PBEsol+D3(BJ) run on monoclinic Cs4HClBr2 in P2/m, substitutional iodine impurity at the bromine site (site 2 of 2), 1 out of 8 (remark: doubtful: it includes the strain energy of another functional's geometry) finished: energy of substitution = 0.37 eV
MACE-MPA-0 (machine-learned potential) run on tetragonal Nb2MoCu in P4/mmm, substitutional tungsten impurity at the molybdenum site, 1 out of 8 finished: energy of substitution = 0.21 eV
PBEsol run on M-YTaO4 in C2/c, Mo substituting for Y, 1 in 8 finished: energy of substitution = 7.62 eV
SevenNet-l3i5 (machine-learned potential) run on trigonal Al4PAsSb2 in P3m1, substitutional titanium impurity at the aluminum site (next to 1 As and 3 Sb), 1 out of 36 finished: energy of substitution = 0.34 eV
vdW-DF2 run on orthorhombic La2Pd3AgP4 in C222, substitutional copper impurity at the palladium site (4-fold site), 1 out of 9 finished: energy of substitution = 0.59 eV
rVV10 run on tetragonal Mg3Sc2Au2Zn in P-4m2, substitutional gallium impurity at the zinc site, 1 out of 4 finished: energy of substitution = -0.27 eV
r2SCAN run on inverse Heusler Fe2CoGe, substitutional aluminum impurity at the germanium site, 1 out of 8 finished: energy of substitution = -0.63 eV
PBEsol run on Ba2GeSe4 in P21/m, P substituting for Se (site 2 of 3), 1 in 16 finished: energy of substitution = 2.23 eV
r2SCAN run on tetragonal SrMgTiPt2 in I-4m2, substitutional cadmium impurity at the magnesium site, 1 out of 5 finished: energy of substitution = 0.65 eV
PBEsol run on trigonal Al in P31m, substitutional lead (site 1 of 4), 1 out of 54 finished: energy of substitution = 1.42 eV
LDA run on orthorhombic Ba2Ag4SbAs3 in C222, substitutional lead impurity at the arsenic site (5-fold site), 1 out of 9 (remark: doubtful: it includes the strain energy of another functional's geometry) finished: energy of substitution = 1.17 eV
TM run on AgAuGa2Se4 in I-4, Na substituting for Ag, 1 in 5 (remark: doubtful: it includes the strain energy of another functional's geometry) finished: energy of substitution = -1.84 eV
optB88-vdW run on tetragonal RhPtGa4 in P4/mmm, substitutional aluminum impurity at the gallium site, 1 out of 16 (remark: doubtful: it includes the strain energy of another functional's geometry) finished: energy of substitution = -0.59 eV
PBEsol run on Pb8Sn2Se5Te5 in P1, S substituting for Te (site 2 of 5), 1 in 10 finished: energy of substitution = -0.14 eV
PBEsol run on Ti2WAl in Fm-3m, Nb substituting for Ti, 1 in 16 finished: energy of substitution = 0.25 eV
r2SCAN+rVV10 run on BeP2 in C2/c, Br substituting for P (site 2 of 5), 1 in 32 finished: energy of substitution = 1.84 eV